Simulation summary

Task: estimate the DFT (LDA) result for Li₅NaO₆ (R32).
Answer: theoretical smallest direct gap 2.095 eV

Task: estimate the r2SCAN+D3(BJ) result for AuCl₃ (P2₁/c) ((001) biaxial strain, ε_∥ = +1%, ε_⊥ = 0).
Answer: energy relative to the unstrained cell 0.078 meV/atom and mean in-plane stress, positive in tension 0.271 GPa

Task: estimate the DFT (r2SCAN) result for Bi₃Sb (Im3̄m).
Answer: density 9.366 g/cm³, mean distance to the nearest neighbour 3.214 Å, lattice constant a 6.427 Å and mean distance from the Bi site to its 2 nearest neighbours 3.214 Å

Q: What does DFT-PBEsol give for AlMg₂Si₂ (Immm)?
A: The volume is 17.9 Å³/atom.

Q: What does DFT (LDA) give for C₄OZr₈ (P4̄m2) ((001) plane strained biaxially by +1%)?
A: The theoretical band gap is 0.00 eV.

Task: estimate the r2SCAN+rVV10 result for NbS₆Sn₂ (C2/m) (uniaxially strained by -3% along [001]).
Answer: density of states within about 0.2 eV of the Fermi level 0.210 states/eV per atom

Task: estimate the DFT (r2SCAN) result for Hf₈V (I4/mmm).
Answer: energy of formation 0.21 eV/atom

Q: What does hybrid DFT (HSE06) give for CoGe₂Ta (P4/nmm) (remark: without LO-TO splitting)?
A: The top optical phonon is 332 cm-1.

Q: What does TM give for rock salt InSb (Fm3̄m)?
A: The theoretical band gap is 0.00 eV.
Experiment gives InSb (sphalerite, F-43m) a band gap of 0.18 eV (at Γ).

Task: estimate the DFT-PBEsol result for RhSbTh (F4̄3m).
Answer: energy of formation -1.04 eV/atom

Task: estimate the DD-r2SCANH result for C₂₆H₁₂S₈ (P1̄) (at a pressure of 1 GPa).
Answer: theoretical smallest direct gap 2.469 eV

Q: What does r2SCAN+D3(BJ) give for C2I4O2Pt2 (C2/c) (at 2 GPa)?
A: The volume is 25.2 Å³/atom.

Task: estimate the PET-OMAD-S (machine-learned potential) result for Ga₃La₃Pd₂Rh (P6̄2m).
Answer: lowest optical phonon at the zone centre (negative if imaginary) 72.93 cm⁻¹

Task: estimate the MACE-MPA-0 (machine-learned potential) result for ordered La₂Y₂Sn₀.₅Ge₁.₅N (Amm2).
Answer: lowest optical phonon at the zone centre (negative if imaginary) 32.31 cm⁻¹

Q: What does rSCAN give for Ti4InAs3 (P63/mmc)?
A: The density of states within about 0.4 eV of the Fermi level is 0.641 states/eV per atom.

Q: What does r2SCAN+D3(BJ) give for CuO₂Sn (Imma) (remark: not the ground state)?
A: The largest spin moment on one atom is 0.645 μB.

Task: estimate the DFT-PBEsol result for Co₂Fe₂Ni₃ (Imm2).
Answer: energy of formation -0.02 eV/atom

Task: estimate the GAM result for Fe2CuPdTe8 (C2/m) (remark: doubtful: it includes the strain energy of another functional's geometry).
Answer: energy of formation 0.30 eV/atom

Task: estimate the DFT (LDA) result for Ca2CdO3 (Immm) (on the lattice of Ca2MgO3).
Answer: bulk modulus 188 GPa

Task: estimate the DFT-PBEsol result for AlRh₇ (Fm3̄m).
Answer: volume 13.5 Å³/atom

Task: estimate the hybrid DFT (HSE06) result for C₂Ge₂Si₃Ta (P4̄m2) (remark: doubtful: it includes the strain energy of another functional's geometry).
Answer: energy of formation 0.18 eV/atom

Q: What does MACE-MPA-0 (machine-learned potential) give for CoGeMnPt (F4̄3m) (remark: doubtful: the cell is unstable against strain in DFT)?
A: The elastic constant C11 is 149.4 GPa, the elastic constant C12 is 191.7 GPa and the elastic constant C44 is 47.23 GPa.

Q: What does r2SCAN+rVV10 give for ordered TiCoSi₀.₅Ge₀.₅ (Pmc2₁) (Pmc21 chemical order, 25% hetero-pairs) (remark: doubtful: it includes the strain energy of another functional's geometry)?
A: The energy of formation is -0.69 eV/atom.

Task: estimate the DFT-PBEsol result for ordered RuAsTe₀.₅Se₀.₅ (P1̄).
Answer: mean electron mass 0.82 m_e